Ba3Fe2PbO9 (space group P-3m1) by LAK → density of states within about 0.4 eV of the Fermi level 0.152 states/eV per atom, spin polarisation near the Fermi level 45.52 %, largest spin moment on one atom 3.566 μB
monoclinic TiMo3Te8 (space group Cm) by rVV10 → density of states within about 0.4 eV of the Fermi level 0.486 states/eV per atom
CoPdNi2Te6 (space group R3), Mn substituting for Ni (next to 1 Pd and 6 Te), 1 in 6 by PBEsol+SOC → density of states within about 0.4 eV of the Fermi level 0.658 states/eV per atom, net spin moment of the cell 2.565 μB, largest spin moment on one atom 2.522 μB, largest orbital moment on one atom, in size 0.099 μB
RuPt4Cu2Al (space group P4/mmm) by GGA-PBEsol → density of states within about 0.4 eV of the Fermi level 0.938 states/eV per atom
CaScZn4 (space group F-43m), Hg substituting for Zn, 1 in 16 by r²SCAN → density of states within about 0.4 eV of the Fermi level 0.490 states/eV per atom
tetragonal Ba3Sr4 (space group I4/mmm), Ta_Sr (next to 6 Ba and 8 Sr), substituted fraction x = 1/20 by HSE → density of states within about 0.4 eV of the Fermi level 1.232 states/eV per atom
U2N2Te (space group I4/mmm), O substituting for N, 1 in 10 by GGA-PBEsol → density of states within about 0.4 eV of the Fermi level 1.652 states/eV per atom, spin polarisation near the Fermi level 88.32 %, net spin moment of the cell 20.97 μB, largest spin moment on one atom 1.563 μB
NbMo4CuAl2 (space group Pm) by HSE12+SOC → density of states within about 0.4 eV of the Fermi level 0.344 states/eV per atom
trigonal TiPt2SSe5 (space group P3m1), Sb_S, substituted fraction x = 1/4 by rVV10 → density of states within about 0.4 eV of the Fermi level 0.377 states/eV per atom
monoclinic SrPt3P (space group C2/m) by WC → density of states within about 0.4 eV of the Fermi level 0.406 states/eV per atom
monoclinic CaCrMoO6 (space group Cm) by GGA-PBEsol → density of states within about 0.4 eV of the Fermi level 0.332 states/eV per atom, spin polarisation near the Fermi level 67.73 %, largest spin moment on one atom 1.046 μB
tetragonal Ca4Mg (space group I4/m), neutral v_Ca, supercell of 25 atoms by HSE → density of states within about 0.4 eV of the Fermi level 0.859 states/eV per atom
orthorhombic Ba3Zn4Si4 (space group Immm) by r²SCAN → density of states within about 0.4 eV of the Fermi level 0.288 states/eV per atom
hexagonal CrB2 (space group P6_3/mmc), neutral v_B (site 3 of 3), supercell of 48 atoms by MS0 (remark: doubtful: the cells may be in different spin or electronic states, so their differences needn't come from the stated change) → density of states within about 0.4 eV of the Fermi level 0.285 states/eV per atom, net spin moment of the cell 2.419 μB
hexagonal Ba5Ga5Sn (space group P-6m2), Pb_Ga (3-fold site), substituted fraction x = 1/20 by r²SCAN → density of states within about 0.4 eV of the Fermi level 0.331 states/eV per atom
tetragonal La2Au3CuAl4 (space group P-4m2) by r²SCAN → density of states within about 0.4 eV of the Fermi level 0.504 states/eV per atom